DFT results

We ran r2SCAN+rVV10 on the etch step Br2(g) → Br (on a further Ge) + Br (on the site's neighbour Ge and the site's own Ge), with the surface's Ge-Ge (the named bond) parted (the first reaction of Br2 near the Ge-Ge back bond of (*Ge)2(*GeBr)GeBr) on germanium (100) surface in the 2×1 reconstruction with one bromine atom at each end of every dimer (1.28 nm² cell) and found that its TS bond distance of the Br–Br bond cleaved in the reaction is 2.59 Å. When AlCl3 on the Al/Ir-terminated (110) surface of IrAl at an initial F coverage of 9.8 atoms nm⁻² (1.02 nm² cell) is calculated with r2SCAN+rVV10//rev-vdW-DF2 (remark: the same calculation in rev-vdW-DF2 missed its lab check on clean surfaces; the surface itself rearranges; the layer rearranges into a lower form than its reference; an adsorbed state may be short-lived; it may split as it lands; the layer has a lower arrangement that the search missed; the search may have missed a lower arrangement of the layer; may include a further rebuilding of the surface), the adsorption energy ΔE_ads (exothermic negative) is -2.60 eV. We ran r2SCAN on PBEsol geometries on Ru54Ta36C10 (amorphous) (melt-quenched) (remark: a learned potential made the glass) and found that its density of states at the Fermi level is 0.69 states/(eV atom). When the wet chemical oxidation of the Si-Ge bond in SiGe (cluster model SiH2(OH)-GeH3) by ClO⁻ in water (3 further explicit waters, etchant at 1 mol/L, one-step oxidation) is calculated with LC-ωPBE-D3(BJ)/SMD//B3LYP-D4 (remark: this method missed its lab check; only the oxidant's O transfer was searched, and its Cl transfer may be much faster; ωB97M-V's barriers for Ge and SiGe are far above those from measured etch rates), the largest free energy barrier at 25 °C measured from the reactants or any preceding minimum is 41.6 kJ mol⁻¹ and the log10(k_Eyring/s⁻¹) per bond at 25 °C with 1 mol/L etchant is 5.5.